Calculations on an Al_Si center (next to 4 Hf, 4 Nb and 1 Zr) in HfZrNb2Si2 in I4mm (1 in 10) with HISS yield an electronic DOS in a window of about ±0.4 eV centered on the Fermi energy of 0.418 states/eV per atom. With r2SCAN meta-GGA, we obtain for Cs substituting for Ba in Ba4SrB3N6 in Im-3m (1 in 8) an electronic DOS in a window of about ±0.4 eV centered on the Fermi energy of 0.404 states/eV per atom.